Simulation summary

URuSb2 in P4/nmm; r2SCAN; mass per unit volume: 10.56 g/cm3; decomposition energy (negative if stable): -10 meV/atom; cohesive energy: 4.73 eV/atom; density of states at the Fermi energy: 0.68 per eV per atom
Ce3SbTe2 in P-3m1; r²SCAN+rVV10; mass per unit volume: 6.66 g/cm3; decomposition energy (negative if stable): 13 meV/atom; cohesive energy: 5.07 eV/atom; density of states at the Fermi energy: 0.85 per eV per atom